Computed values

PBEsol run on In2Ni2Sb [P-3m1], at the lattice parameters of Au2In2Sb finished: density of states within about 0.2 eV of the Fermi level = 0.637 states/eV per atom
v2-sregTM run on Zr4AlSiN2 [P-6m2] finished: density of states within about 0.2 eV of the Fermi level = 0.395 states/eV per atom
HSEsol run on Rh4Eu2AsP3 [Amm2] (remark: doubtful) finished: density of states within about 0.2 eV of the Fermi level = 0.369 states/eV per atom
HSE06 run on SnAuCu [I4/mmm], under uniaxial strain of +4.5% in the [110] direction finished: density of states within about 0.2 eV of the Fermi level = 0.253 states/eV per atom, uniaxial stress, positive in tension = 3.261 GPa
HSE06 run on ZnNb2C [P63/mmc], +2% isotropic strain within the (10-10) plane finished: density of states within about 0.2 eV of the Fermi level = 0.224 states/eV per atom, energy relative to the unstrained cell = 9.255 meV/atom, mean in-plane stress, positive in tension = 5.749 GPa
LDA run on ThSi2-type YSi2, under uniaxial strain of +3% in the [100] direction finished: density of states within about 0.2 eV of the Fermi level = 0.469 states/eV per atom
r²SCAN run on NiReB2 [Amm2] finished: density of states within about 0.2 eV of the Fermi level = 0.289 states/eV per atom, mean Fermi velocity = 4.082 10⁵ m/s
HSE06 run on ZnPt2Rh [Cmmm], -4.5% biaxial strain parallel to (001), zero out-of-plane strain finished: density of states within about 0.2 eV of the Fermi level = 0.512 states/eV per atom, mean Fermi velocity = 6.615 10⁵ m/s, energy relative to the unstrained cell = 112.5 meV/atom, mean in-plane stress, positive in tension = -32.30 GPa